transition-state theory on rev-vdW-DF2//r²SCAN+rVV10 gives the reaction O-H* + Hf(NMe2)4 → O-Hf(NMe2)3* + HNMe2 (Hf(NMe2)4 = tetrakis(dimethylamido)hafnium) at a full inhibitor layer of pyrrole (bound by pyrrole + OH* → C4H4N* + H2O; 3.3 per nm²), less one molecule per cell, on amorphous HfO2 with 6.7 OH per 100 Å² of surface (supercell area 1.19 nm², p_gas = 10 Pa) (remark: not checked against measurements; one patch of a glass that a learned potential made; the top may be a constrained point on the way into the layer; with estimated vibrations) a log10 of the net turnover frequency in s⁻¹ at 150 °C, neglecting competing reactions of 0.7, a log10 of the net turnover frequency in s⁻¹ at 250 °C, neglecting competing reactions of -0.6 and a log10 of the net turnover frequency in s⁻¹ at 350 °C, neglecting competing reactions of -1.5.